Simulation summary

At the rev-vdW-DF2//r2SCAN+rVV10 level, the etch step *Cu + *Cl → CuCl(g) (the Cu is an adatom, and takes Cl from the terrace) on Cu(111) with its terrace covered by 1.1 Cl per nm² (0.88 nm² cell) (remark: not checked against measurements) shows a net reaction energy after product desorption of 2.32 eV, a reaction energy to the adsorbed products, before desorption of -0.08 eV and an energy to desorb the gaseous product of 2.41 eV.
At the RPBE//rev-vdW-DF2 level, SiCH₂CHCH₂* dissociation to CH₂CHCH₂* + Si* on Ni-terminated δ-Ni₂Si(100) (cell axes ordered b < a < c) (remark: not checked against measurements; the surface itself rearranges) shows a reaction energy for separately adsorbed reactants and products of 0.08 eV.
According to optB88-vdW//rev-vdW-DF2, the reaction SiO* → O* + Si* on Al/Ni-terminated NiAl(110) (remark: not checked against measurements) has a reaction energy for separately adsorbed reactants and products of 0.13 eV.
At the r2SCAN+rVV10//rev-vdW-DF2 level, the reaction MoBr4* + Si* → MoBr3* + SiBr* on Mo/Si-terminated tetragonal MoSi2(110) (remark: this method puts whole depositions too far uphill) shows a reaction energy for separately adsorbed reactants and products of 1.05 eV.
According to rev-vdW-DF2//r2SCAN+rVV10, the reaction O-[C5H13O2Si]* + Ru(EtCp)(dmpd) → O-Ru(EtCp)* + [C5H13O2Si]dmpd (Ru(EtCp)(dmpd) = (2,4-dimethylpentadienyl)(ethylcyclopentadienyl)ruthenium) at a full inhibitor layer of trimethoxy(propyl)silane (bound by Si(nPr)(OMe)3 + H* → SiC5H13O2* + CH4O; 2.8 per nm²), less one molecule per cell, on amorphous SiO$_{2}$ film surface with an areal OH density of 4.1/nm² (1.45 nm² cell) (remark: not checked against measurements; one patch of a glass that a learned potential made; the slab has a lower form) has a ΔE$_{rxn}$ (separated reactants → adsorbed products) of 2.13 eV.
At the optB88-vdW//rev-vdW-DF2 level, the reaction Ru(dmbd)* + O* → Ru* + CH3C(CH2)C(CH2)(CH3)O* on Ru(0001) (dmbd: 2,3-dimethylbutadiene) (remark: this method puts whole depositions too far uphill) shows a reaction energy for separately adsorbed reactants and products of 1.30 eV.
At the ωB97M-V//r2SCAN+rVV10 level, the reaction O-[C3H9Si]* + Hf(NMe2)4 → O-Hf(NMe2)3* + [C3H9Si]NMe2 (Hf(NMe2)4 = tetrakis(dimethylamido)hafnium) at a full inhibitor layer of (dimethylamino)trimethylsilane (bound by SiMe3(NMe2) + H* → SiC3H9* + C2H7N; 2.0 per nm²), less one molecule per cell, on OH- and NH-terminated β-Si$_{3}$N$_{4}$(0001) (6.0 OH/nm², 6.0 NH/nm²) (1.50 nm² cell) (remark: not checked against measurements; the slab has a lower form) shows a ΔE$_{rxn}$ (separated reactants → adsorbed products) of -1.22 eV.
At the r2SCAN+rVV10 level, the reaction O-H* + Hf(MeCp)2Me(OMe) → O-Hf(MeCp)2(OMe)* + CH4 (Hf(MeCp)2Me(OMe) = methoxo(methyl)bis(methylcyclopentadienyl)hafnium) on amorphous WO$_{3}$ with 4.1 OH/nm² (model of the native oxide on W) (1.46 nm² cell) (remark: not checked against measurements; one patch of a glass that a learned potential made) shows a ΔE$_{rxn}$ (separated reactants → adsorbed products) of -3.27 eV, a reaction energy from the separated reactants to the separated products of -3.03 eV and a ΔE$_{des}$ (gaseous product) of 0.25 eV.
According to optB88-vdW//rev-vdW-DF2, the reaction MoH* + H* → Mo* + H2* on Mo/N-terminated β-Mo2N(001) (remark: this method puts whole depositions too far uphill) has a reaction energy for separately adsorbed reactants and products of 0.48 eV.
At the r2SCAN+rVV10//rev-vdW-DF2 level, the conversion of adsorbed Rh(C₂H₅)Cl₂ and adsorbed hydrogen into adsorbed RhCl₂ and adsorbed C₂H₆ on Rh(111) (remark: this method puts whole depositions too far uphill; the slab's lower magnetic state isn't used) shows a reaction energy for separately adsorbed reactants and products of 0.05 eV.
At the RPBE//rev-vdW-DF2 level, the reaction CNH2* → NH2* + C* on Co/Si-terminated CoSi(100) (remark: not checked against measurements; the surface itself rearranges) shows a reaction energy for separately adsorbed reactants and products of 0.35 eV.
At the RPBE//r2SCAN+rVV10 level, the etch step (*C)3SiH + OH(g) → (*C)3Si• + H2O(g) (OH• taking H) on H/4H-SiC(0001) at a coverage of one H on every surface Si site (0.98 nm² cell) (remark: not checked against measurements; on the hexagonally stacked one of this polytype's two terraces) shows a reaction energy from separated reactants to separated products of -1.47 eV, an energy of the adsorbed products relative to the separated reactants of -1.46 eV and an E$_{des}$ of the gaseous product of -0.01 eV.
At the rev-vdW-DF2 level, loss of the CH$_{3}$C(O)CC(CH$_{3}$)O ligand from Mo(CH$_{3}$C(O)CC(CH$_{3}$)O)* to the Mo(110) surface, leaving Mo* (remark: this method puts whole depositions too far uphill) shows a reaction energy for separately adsorbed reactants and products of -0.32 eV.
According to r2SCAN+rVV10, the reaction O-H* + HfCl4 → O-HfCl3* + HCl at a full inhibitor layer of aniline (bound by aniline + OH* → C6H6N* + H2O; 4.3 per nm²) on amorphous InGaZnO$_{4}$ film surface with an areal OH density of 6.9/nm² (1.16 nm² cell) (remark: not checked against measurements; one patch of a glass that a learned potential made; the slab has a lower form) has a reaction energy from the separated reactants to the separated products of 0.16 eV.
At the rev-vdW-DF2//r2SCAN+rVV10 level, the reaction F* + H* → HF(g) (recombinative desorption) at two bonded surface atoms (Si-F and Ge-H) on (110)-oriented Si with an otherwise H-saturated surface (1.25 nm² cell) (remark: not checked against measurements) shows a ΔE$_{rxn}$ (to separated products) of 2.54 eV, a reaction energy (to the adsorbed products, before desorption) of 2.33 eV and an energy of desorption of the volatile reaction product of 0.21 eV.
According to rev-vdW-DF2, the reaction HCOO* → HCO* + O* on Ni(111) (remark: not checked against measurements) has a reaction energy for separately adsorbed reactants and products of 0.29 eV.